Calculated properties

At the PBE+D4 level, Zn2Cd3MgO6 (P3m1) (P3m1-type order, 0% pairs of dissimilar atoms) (remark: doubtful: it includes the strain energy of another functional's geometry) shows an energy difference ΔE with respect to the P3m1 arrangement having 25% dissimilar-atom pairs of -2.898 meV/atom. At the hybrid DFT (HSE06) level, ZnHgSe2 (P3m1) (P3m1-type order, 12% pairs of dissimilar atoms) (remark: doubtful: it includes the strain energy of another functional's geometry) shows an energy difference ΔE with respect to the P3m1 arrangement having 25% dissimilar-atom pairs of 0.274 meV/atom. At the r2SCAN+D3(BJ) level, HfSSe (P-3m1) (P-3m1-type order, 38% pairs of dissimilar atoms) shows an energy difference ΔE with respect to the P3m1 arrangement having 25% dissimilar-atom pairs of 0.119 meV/atom. According to revPBE, In2PSb (P3m1) (P3m1-type order, 50% pairs of dissimilar atoms) (remark: doubtful: it includes the strain energy of another functional's geometry) has an energy difference ΔE with respect to the P3m1 arrangement having 25% dissimilar-atom pairs of 4.199 meV/atom. According to Stillinger-Weber (force field), Zn2STe (P3m1) (P3m1-type order, 38% pairs of dissimilar atoms) has an energy difference ΔE with respect to the P3m1 arrangement having 25% dissimilar-atom pairs of 2.285 meV/atom. According to GFN1-xTB (tight binding), GeSiC2 (P3m1) (P3m1-type order, 12% pairs of dissimilar atoms) has an energy difference ΔE with respect to the P3m1 arrangement having 25% dissimilar-atom pairs of -17.99 meV/atom. At the DFT (PBE) level, TiSiC2 (P3m1) (P3m1-type order, 12% pairs of dissimilar atoms) shows an energy difference ΔE with respect to the P3m1 arrangement having 25% dissimilar-atom pairs of -18.25 meV/atom. At the PET-OMAD-S+D3(BJ) (machine-learned potential) level, Al4TeSeS2 (P3m1) (P3m1-type order, 0% pairs of dissimilar atoms) shows an energy difference ΔE with respect to the P3m1 arrangement having 25% dissimilar-atom pairs of 0.577 meV/atom. At the DFT (PBEsol) level, Zn2SeS (P3m1) (P3m1-type order, 12% pairs of dissimilar atoms) shows an energy difference ΔE with respect to the P3m1 arrangement having 25% dissimilar-atom pairs of -0.194 meV/atom. At the BLYP level, GaInN2 (P3m1) (P3m1-type order, 38% pairs of dissimilar atoms) (remark: doubtful: it includes the strain energy of another functional's geometry) shows an energy difference ΔE with respect to the P3m1 arrangement having 25% dissimilar-atom pairs of 0.279 meV/atom. According to PBE+D3(BJ), In4Te2SeS (P3m1) (P3m1-type order, 0% pairs of dissimilar atoms) has an energy difference ΔE with respect to the P3m1 arrangement having 25% dissimilar-atom pairs of -1.531 meV/atom. According to DFT (PBE), SnSiC2 (P3m1) (P3m1-type order, 38% pairs of dissimilar atoms) has an energy difference ΔE with respect to the P3m1 arrangement having 25% dissimilar-atom pairs of -6.854 meV/atom.